Calculated properties

MgSn₂Cd₂S₅ (No. 44), +1.6% biaxial strain parallel to (010) by DFT (LDA) -> electronic density of states near the Fermi level (within about 0.2 eV) 0.138 states/eV per atom, elastic strain energy 5.246 meV/atom, average in-plane stress (tensile positive) 2.448 GPa
Hf₂Au (No. 139) by AM05 -> electronic density of states near the Fermi level (within about 0.2 eV) 0.358 states/eV per atom, average Fermi velocity 5.068 10⁵ m/s